DFT-r2SCAN gives Rh4InGa3 [I4/mmm] a mean Bader basin volume (Rh) of 16.7 Å³, a mean Bader basin volume (In) of 13.8 Å³ and a mean Bader basin volume (Ga) of 11.3 Å³. DFT-r2SCAN predicts that tetragonal Sn4Ag3MgLa2 [No. 115] has a mean Bader basin volume (La) of 25.4 Å³, a mean Bader basin volume (Mg) of 7.2 Å³, a mean Bader basin volume (Ag) of 23.8 Å³ and a mean Bader basin volume (Sn) of 30.3 Å³.